{"formula": "NiAlCu3", "sg": "Cm", "xc": "EAM (force field)", "atomic volume [Å³ per atom]": 12.5}
{"formula": "cubic LiFe3C", "sg": "Pm-3m", "xc": "SevenNet-0 (machine-learned potential)", "atomic volume [Å³ per atom]": 10.9}
{"formula": "Sc5PtAu4", "sg": "P4/mmm", "xc": "r2SCAN", "atomic volume [Å³ per atom]": 19.0}
{"formula": "orthorhombic Pt5In", "sg": "Cmmm", "xc": "PET-OMAD-S (machine-learned potential)", "atomic volume [Å³ per atom]": 15.6}